DFT results

Compound  Case  Functional  Remark  Result
reaction Ir(EtCp)(CO)2(g) → Ir(s) + cyclo[C(CHCH3)CHCHCHCH](g) + 2 CO(g) + 1/2 H2(g)  -  rev-vdW-DF2  this method missed its lab check, putting depositions too far uphill  ΔE_elec of reaction 2.37 eV; thermodynamic driving force as ΔG of reaction at 200 °C, each gas at 1 bar 0.34 eV; thermodynamic driving force as ΔG of reaction at 300 °C, each gas at 1 bar -0.03 eV; thermodynamic driving force as ΔG of reaction at 400 °C, each gas at 1 bar -0.39 eV
Si(100)(2×1) with 0.5 ML OH and 0.5 ML H paired on each dimer, with OH confined to one side of the row  Cl atom (bonded to Mo; one of 2 alike) of intact adsorbed MoO2Cl2, 0.85 nm⁻² coverage  HSE06 ΔSCF on r2SCAN+rVV10 geometries  its lab check passed, but had no case like this; at best metastable, as a reacted form is lower; less sure, as electrons probably drifted into a level that the hole pulls down  Cl 2p3/2 binding energy (referenced to the vacuum level of the adsorbate-free surface, calibrated to one measured line) 203.81 eV
reaction CCl2Br(g) + e⁻ → CCl2⁺(g) + Br(g) + 2e⁻  -  CCSD(T)//ωB97X-D3(BJ)  not checked against measurements  thermodynamic threshold energy at 0 K 11.36 eV
aqueous conversion of [LaF(H2O)8]²⁺ (capped square antiprismatic, singlet) to [LaF(H2O)7]²⁺ (dodecahedral, singlet)  water in the balanced reaction taken as liquid  LC-ωPBE-D3(BJ)/SMD//B3LYP-D4 with no outer waters  not checked against measurements  standard Gibbs free energy change at 25 °C -10.7 kJ/mol
perovskite-type SrTiO3  (001) film at +0.5% biaxial strain, space group Ima2, pseudocubic axes a ≤ b, single domain at 0 K and fixed strain  LDA  the same calculation in r2SCAN+rVV10 missed its lab check; the cell is polar, so this may be a frozen ferroelectric's response; its symmetry isn't settled; omits the quantum motion that keeps real SrTiO3 non-polar  ΔD/(ε_0 ΔE) normal to the film between E = ±1 MV/cm 180; induced out-of-plane polarisation at a field of 1 MV/cm 15.83 μC/cm²; ESD (1 MV/cm, field normal to film) 6.09 J/cm³
gas-phase reaction e + In(CF3)3 → CF3⁺ + In(CF3)2 + 2e  -  ωB97M-V//ωB97X-D3(BJ)  not checked against measurements  thermodynamic threshold energy at 0 K 11.45 eV
HF + SiH3(GeH3) → SiH3F + GeH4 (in water)  undissociated species, c = 1 mol/L, pure H2O as implicit solvent only  PBE0-D3(BJ)/SMD//B3LYP-D4  checked against only a few measurements; the continuum hydrates HF too weakly  ΔG_rxn at 25 °C -81.8 kJ/mol
H interstitial defect in a low-density amorphous InGaZnO4 network (5.53 g cm⁻³)  E_F = E_CBM, μ = ½E(H2)  r²SCAN  a learned potential made the glass; not checked against measurements  σ(E_f) at the most stable site across samples, q = +1 0.12 eV; SD over samples of E_f at the most stable site (q = -1, hydride only at q = -1) 0.23 eV